Simulation summary

We ran PBE0 on Mg$_{3}$Al$_{4}$Mo(HPO$_{4}$)$_{4}$(PO$_{4}$)$_{4}$·8H$_{2}$O (space group P1) and found that its density is 2.51 g/cm³ and its energy above competing phases is 36 meV/atom.

When Mg on Ga's site in GaAl7O12 (space group R-3) is calculated with the study of a defect (r2SCAN, against HSE06's band edges, with one trapped carrier's self-interaction removed), the defect's formation energy in mid-gap, under the growth that favours it is -0.24 eV.

We ran a search for hops corrected in HSE06 (with a learned potential, which alone relaxed some or all structures) on breyite (CaSiO$_{3}$) (ion: Cu, by: interstitial, directions: 1) (remark: here with no correction for the supercell's size) and found that its migration barrier for interstitial Cu along the easiest path, by HSE06 is 0.87 eV.

We ran r2SCAN+rVV10 on Ga2SbTe3 (space group Immm) and found that its volume is 27.3 Å³/atom.